Si: the Si(001) surface with 1 As, 1 Si and 2 H added, structure d71407 was studied in PBEsol, where its energy from the start equals -0.63 eV.